When an O interstitial paired with Al replacing Zn (O(i)–Al(Zn)) in InGaZnO4 (P2/m, no. 10) (Ga and Zn ordered in rows, charge +1, C1 symmetry, local vibrational mode: the highest of 4, mainly a stretch of O-O) is calculated with RPBE at r²SCAN's lattice (remark: its lab check passed, but had no case like this), the harmonic wavenumber is 910 cm-1.
When the band of the O-H stretch of OH bonded to two Al (the higher in wavenumber of 2 such; one mode per cell) at the reacting site before the step O-H* + SiH3(NSi2H6) → O-SiH3* + disilazane on surface-hydroxylated α-Al2O3(0001) with bridge-bonded OH at an areal density of 15.3 nm⁻² (1.4 nm² cell) is calculated with r²SCAN+rVV10 (remark: such values missed their lab check in r2SCAN+rVV10), the harmonic wavenumber is 3865 cm-1, the anharmonic wavenumber (Morse estimate) is 3677 cm-1 and the harmonic wavenumber with D in place of H is 2813 cm-1.
When N in an interstitial position paired with H in an interstitial position (N(i)–H(i)) in 4H-SiC (P63mc, no. 186) (4H polytype, charge 0, Cs symmetry, local vibrational mode: the 2nd highest of 8, a bend or wag of H across its bond to C) is calculated with HSE06 at r²SCAN's lattice, the harmonic wavenumber is 1517 cm-1.
We ran DFT-PBEsol on the band of the Hf-O stretch of OH bonded to Hf (mixed with the motion of the slab's own bonds; the highest in wavenumber of 3 such; one mode per cell) at the reacting site before the step Hf-O-H* + SiCl4 → Hf-O-SiCl3* + HCl (earlier: HfCl4 binds at O-H and loses Cl as HCl, then H2O replaces the grafted group's Cl with OH, releasing HCl (three times)) on α-cristobalite SiO2(101) surface with 4.9 single silanol groups per nm² (1.6 nm² cell) (remark: such values missed their lab check in r2SCAN+rVV10; less sure, as it couples to atoms that were held) and found that its harmonic wavenumber is 698 cm-1.
When the band of the antisymmetric Si-H stretch of SiH3 bonded to Ge (2 modes per cell) at the reacting site after the step SiH4(g) → SiH3* + H* (at the two atoms of one dimer (bare Ge and bare Ge)) on (001) face of silicon (2×1 structure, rest of the surface covered with H) (2.4 nm² cell) is calculated with r²SCAN+rVV10 (remark: the product may have lower forms), the harmonic wavenumber (intensity-weighted mean) is 2218 cm-1, the anharmonic wavenumber (Morse estimate) is 2141 cm-1 and the harmonic wavenumber with D in place of H is 1603 cm-1.
We ran DFT-r2SCAN on O in an interstitial position (O(i)) in GaAs (charge 0, C1 symmetry, local vibrational mode: the 2nd highest of 2) and found that its harmonic wavenumber is 428 cm-1, its harmonic wavenumber (64-site cell, one k-point) is 428 cm-1 and its harmonic wavenumber (¹⁸O in place of ¹⁶O at the defect's O) is 414 cm-1.
We ran DFT-PBEsol on the band of the symmetric N-H stretch of weakly hydrogen-bonded NH2 bonded to Si (one mode per cell) on amorphous Si3N4 with surface NH2 (4.3 nm⁻²) and NH (4.3 nm⁻²) (1.2 nm² cell) (remark: such values missed their lab check in r2SCAN+rVV10; one small patch, and a learned potential made the glass) and found that its harmonic wavenumber is 3313 cm-1.
We ran r²SCAN+rVV10 on the band of the bend of OH bonded to three Zn (mixed with the bend of OH bonded to Mo and Zn; the lower in wavenumber of 2 such; one mode per cell) at the reacting site after the step O-H* + MoO2Cl2 → O-MoO2Cl* + HCl on hydroxylated wurtzite ZnO(0001) (5.6 bridging OH/nm²) (1.1 nm² cell) (remark: such values missed their lab check in r2SCAN+rVV10; the slab has an unscreened polarization field; the product may have lower forms) and found that its harmonic wavenumber is 502 cm-1.